Compound & Method & Remark & Result \\
\hline
titanium diffusion along the (001) Σ5 twist boundary in fcc Rh & RPBE & the same calculation in r2SCAN missed its lab check; may depend on the cell's width & activation energy for migration of the Ti interstitial or interstitialcy along [310] 0.64 eV; activation energy for migration of the Ti interstitial or interstitialcy along [$\bar{1}$30] 0.64 eV \\
GB diffusion of Ti in the Σ5 (310)[001] symmetric tilt GB of fcc Ir & r²SCAN & this method missed its lab check; may depend on the cell's width & activation energy for migration of the Ti interstitial or interstitialcy along [1$\bar{3}$0] 1.03 eV \\